Computed values

[r²SCAN ΔSCF] a-In-Ga-O (cation ratio In:Ga = 1:2), O atom (of a hydroxyl; neighbours Ga at 1.87 Å (which has 4 O), Ga at 2.20 Å (5 O), Ga at 2.31 Å (5 O); H at 1.008 Å; 1.01 Å from the defect) at interstitial H (charge +1; as a hydroxyl; nearest metals Ga at 2.2 Å, Ga at 2.4 Å, Ga at 2.7 Å, Ga at 2.7 Å and Ga at 2.8 Å) (remark: a learned potential made the glass; includes a lasting rearrangement of the glass; without the cell's charged background, about 0.2 eV higher per unit of positive charge): ΔE_B(O 1s) with respect to the pristine-film O average = 1.05 eV
[PBEsol ΔSCF on r²SCAN+rVV10 geometries] unfunctionalized (0001) face of hexagonal La2O3, surface O atom (bonded to O and 4 La; 2.2 Å below the adsorbate-free surface's top heavy atom) beside reacted ClF3 (split into ClF (on La) and 2 × F (on La)), coverage 0.83 per nm² (remark: its lab check passed, but had no case like this; the substrate's O line converged slowly; other products may be lower; a little less sure, as it converged slowly): O 1s core-level shift with respect to the substrate line = 2.92 eV